Simulation summary

1. HfTiN (P4/nmm): PET-MAD-S 1.6 (machine-learned potential) elastic constant C44 118.9 GPa, Poisson's ratio (Hill average) 0.230, longitudinal speed of sound in a polycrystal 5.523 km/s, transverse speed of sound in a polycrystal 3.269 km/s, elastic Debye temperature 452.6 K
2. In3AlP3Sb (R3m): MACE-MPA-0 (machine-learned potential) elastic constant C44 21.34 GPa, Poisson's ratio (Hill average) 0.327, Vickers hardness (empirical estimate) 3.609 GPa, longitudinal speed of sound in a polycrystal 4.546 km/s, transverse speed of sound in a polycrystal 2.307 km/s, elastic Debye temperature 256.3 K
3. CsFeF6 (R-3m): B3LYP elastic constant C44 3.62 GPa, largest spin moment on one atom 2.540 μB, Poisson's ratio (Hill average) 0.306, longitudinal speed of sound in a polycrystal 2.317 km/s, transverse speed of sound in a polycrystal 1.225 km/s, elastic Debye temperature 153.3 K
4. ordered WS0.5Te1.5 (P-3m1): rVV10 elastic constant C44 14.33 GPa, Poisson's ratio (Hill average) 0.226
5. Zr2Ni2GeSi (P4mm): MACE-MPA-0 (machine-learned potential) elastic constant C44 87.74 GPa, Poisson's ratio (Hill average) 0.271, longitudinal speed of sound in a polycrystal 6.132 km/s, transverse speed of sound in a polycrystal 3.439 km/s, elastic Debye temperature 455.2 K
6. Mg2In2O5 (R3m): MACE-MPA-0 (machine-learned potential) elastic constant C44 47.74 GPa, Poisson's ratio (Hill average) 0.342, longitudinal speed of sound in a polycrystal 6.027 km/s, transverse speed of sound in a polycrystal 2.951 km/s, elastic Debye temperature 415.5 K
7. RaPdO3 (P6_3mc): PET-MAD-S 1.6 (machine-learned potential) elastic constant C44 16.51 GPa, Poisson's ratio (Hill average) 0.314, longitudinal speed of sound in a polycrystal 3.755 km/s, transverse speed of sound in a polycrystal 1.957 km/s, elastic Debye temperature 262.7 K
8. Mg2LuAg (F-43m): optPBE-vdW elastic constant C44 38.33 GPa, Poisson's ratio (Hill average) 0.326, longitudinal speed of sound in a polycrystal 3.571 km/s, transverse speed of sound in a polycrystal 1.816 km/s, elastic Debye temperature 217.1 K
9. Ag2BiGaTe4 (I-4): DFT-HSE06 elastic constant C44 -0.52 GPa
10. K3H2F (I4/mmm): SevenNet-0 (machine-learned potential) elastic constant C44 9.24 GPa, Poisson's ratio (Hill average) 0.295, longitudinal speed of sound in a polycrystal 4.681 km/s, transverse speed of sound in a polycrystal 2.524 km/s, elastic Debye temperature 302.1 K
11. Sc2TiAlO (P4/mmm): SevenNet-0 (machine-learned potential) (remark: doubtful: it relaxed to a cell whose proportions differ from the given one's by over 8%) elastic constant C44 46.97 GPa, Poisson's ratio (Hill average) 0.263, longitudinal speed of sound in a polycrystal 6.654 km/s, transverse speed of sound in a polycrystal 3.774 km/s, elastic Debye temperature 495.9 K
12. CsNaS (R-3m): PET-OMAD-S (machine-learned potential) elastic constant C44 11.12 GPa, Poisson's ratio (Hill average) 0.274, longitudinal speed of sound in a polycrystal 2.642 km/s, transverse speed of sound in a polycrystal 1.475 km/s, elastic Debye temperature 152.0 K
13. Cs5AuO2Se (P4/mmm): SevenNet-l3i5 (machine-learned potential) elastic constant C44 3.00 GPa, Poisson's ratio (Hill average) 0.364, longitudinal speed of sound in a polycrystal 2.449 km/s, transverse speed of sound in a polycrystal 1.133 km/s, elastic Debye temperature 111.9 K
14. CdZn3STe3 (R3m): Stillinger-Weber (force field) elastic constant C44 22.17 GPa, Poisson's ratio (Hill average) 0.319, longitudinal speed of sound in a polycrystal 4.204 km/s, transverse speed of sound in a polycrystal 2.166 km/s, elastic Debye temperature 239.5 K
15. ordered Hg0.5Zn0.5S (I-42d): Stillinger-Weber (force field) elastic constant C44 27.31 GPa, Poisson's ratio (Hill average) 0.360, longitudinal speed of sound in a polycrystal 4.148 km/s, transverse speed of sound in a polycrystal 1.939 km/s, elastic Debye temperature 230.8 K
16. Ta2ZrWC2 (P3m1): MACE-MPA-0 (machine-learned potential) elastic constant C44 51.48 GPa, Poisson's ratio (Hill average) 0.336, longitudinal speed of sound in a polycrystal 4.924 km/s, transverse speed of sound in a polycrystal 2.448 km/s, elastic Debye temperature 339.0 K
17. YRh2Sn (I4/mmm): PET-OMAD-S (machine-learned potential) elastic constant C44 67.89 GPa, Poisson's ratio (Hill average) 0.336, longitudinal speed of sound in a polycrystal 4.746 km/s, transverse speed of sound in a polycrystal 2.358 km/s, elastic Debye temperature 303.0 K
18. In4PAsSb2 (I-4): DFT-PBEsol elastic constant C44 32.29 GPa, Poisson's ratio (Hill average) 0.294, Vickers hardness (empirical estimate) 3.664 GPa, longitudinal speed of sound in a polycrystal 3.884 km/s, transverse speed of sound in a polycrystal 2.097 km/s, elastic Debye temperature 223.2 K
19. Y2AuO2 (I4/mmm): MACE-MPA-0 (machine-learned potential) elastic constant C44 3.52 GPa, Poisson's ratio (Hill average) 0.381, longitudinal speed of sound in a polycrystal 3.757 km/s, transverse speed of sound in a polycrystal 1.646 km/s, elastic Debye temperature 209.0 K
20. K3TaSeTe3 (R3m): MACE-MPA-0 (machine-learned potential) elastic constant C44 6.36 GPa, Poisson's ratio (Hill average) 0.324, longitudinal speed of sound in a polycrystal 2.333 km/s, transverse speed of sound in a polycrystal 1.191 km/s, elastic Debye temperature 116.5 K
21. TiTa2Ru5Al2 (P4/mmm): MACE-MPA-0 (machine-learned potential) elastic constant C44 93.94 GPa, Poisson's ratio (Hill average) 0.304, longitudinal speed of sound in a polycrystal 5.726 km/s, transverse speed of sound in a polycrystal 3.040 km/s, elastic Debye temperature 412.4 K
22. Ag2Cu5 (I4/mmm): EAM (force field) elastic constant C44 63.88 GPa, Poisson's ratio (Hill average) 0.383, longitudinal speed of sound in a polycrystal 4.088 km/s, transverse speed of sound in a polycrystal 1.783 km/s, elastic Debye temperature 250.0 K
23. RbBaSb (P6_3/mmc): GAM elastic constant C44 13.96 GPa, Poisson's ratio (Hill average) 0.256, longitudinal speed of sound in a polycrystal 2.676 km/s, transverse speed of sound in a polycrystal 1.533 km/s, elastic Debye temperature 143.8 K
24. SrZrPd2 (P4/mmm): PET-OMAD-S (machine-learned potential) elastic constant C44 21.26 GPa, Poisson's ratio (Hill average) 0.336, longitudinal speed of sound in a polycrystal 3.797 km/s, transverse speed of sound in a polycrystal 1.889 km/s, elastic Debye temperature 227.6 K
25. CaSnS2 (P4/mmm): DFT (LDA) elastic constant C44 20.20 GPa, Poisson's ratio (Hill average) 0.269, longitudinal speed of sound in a polycrystal 5.273 km/s, transverse speed of sound in a polycrystal 2.965 km/s, elastic Debye temperature 347.6 K
26. Hf3Cu (P4/mmm): PET-OMat-S (machine-learned potential) elastic constant C44 73.58 GPa, Poisson's ratio (Hill average) 0.291, longitudinal speed of sound in a polycrystal 3.859 km/s, transverse speed of sound in a polycrystal 2.094 km/s, elastic Debye temperature 258.3 K
27. SnB2TiS6 (R-3): DFT-PBEsol elastic constant C44 23.74 GPa, Poisson's ratio (Hill average) 0.295, longitudinal speed of sound in a polycrystal 5.252 km/s, transverse speed of sound in a polycrystal 2.832 km/s, elastic Debye temperature 349.6 K
28. Rb2AgAuS2 (P-6m2): DFT-PBEsol elastic constant C44 15.46 GPa, Poisson's ratio (Hill average) 0.350, longitudinal speed of sound in a polycrystal 3.167 km/s, transverse speed of sound in a polycrystal 1.522 km/s, elastic Debye temperature 171.7 K
29. hcp Ru (P63/mmc): PET-OMAD-S (machine-learned potential) elastic constant C44 173.6 GPa, Poisson's ratio (Hill average) 0.254, longitudinal speed of sound in a polycrystal 6.790 km/s, transverse speed of sound in a polycrystal 3.900 km/s, elastic Debye temperature 544.1 K [experimental value: C44 180.6 GPa (hcp, single crystal, 298 K, adiabatic), Poisson's ratio 0.25 (hcp), longitudinal speed of sound 6530 m/s (hcp, 293 K), transverse speed of sound 3740 m/s, or 3.74 km/s (hcp), Debye temperature 600 K (hexagonal)]